two-atom system of uncharged Se and Pd in free space, lowest state identified, atoms colliding head-on, vs. initial relative kinetic energy by scalar-relativistic MP2 (remark: not checked against measurements) → closest-approach distance at 1 eV 1.750 Å, closest-approach distance at 3 eV 1.681 Å, closest-approach distance at 10 eV 1.539 Å, closest-approach distance at 30 eV 1.350 Å, closest-approach distance at 100 eV 1.112 Å, closest-approach distance at 300 eV 0.887 Å
amorphous In-Ga-Zn-O (In:Ga:Zn = 2:1:1), Ga atom (bonded to 4 O; to 5 O without the defect; 2.37 Å from the defect) at an O vacancy (charge 0; the missing O was bonded to 3 In and 1 Ga; nearest metals In at 1.5 Å, In at 1.9 Å, Ga at 2.4 Å, In at 2.8 Å and Zn at 3.2 Å) by LAK on r2SCAN geometries (remark: such values missed their lab check; a learned potential made the glass; includes a lasting rearrangement of the glass) → ⁷¹Ga quadrupolar coupling constant C_Q 18.9 MHz
amorphous In-Ga-Zn-O (In:Ga:Zn = 1:1:2), O atom (neighbours Ga at 1.88 Å (which has 4 O), Zn at 2.06 Å (4 O), In at 2.15 Å (6 O), In at 2.44 Å (6 O)), no defects, quench #5 by HSE06 ΔSCF on r2SCAN geometries (remark: not checked against measurements; a learned potential made the glass) → O 1s binding energy relative to the average for oxygen in the defect-free film 0.12 eV
c-In2O3, pair made of an indium vacancy and substitutional titanium on the indium site, charge -1, spin 1/2, on the In site with 6 O at a mean 2.18 Å and the In site with 6 O at a mean 2.19 Å, about C1 symmetry, nucleus: O with 3 In at 2.20 to 2.27 Å, with the most spin by DD-PBE0 on HSE06 geometries (remark: this charge is never the stable one) → isotropic part of the ¹⁷O hyperfine tensor -47.2 MHz, axial component of the ¹⁷O hyperfine tensor, (A∥ − A_iso)/2 -125 MHz, oxygen-17 quadrupole coupling constant (QCC) -14.0 MHz, local spin population from Voronoi analysis 0.857 electrons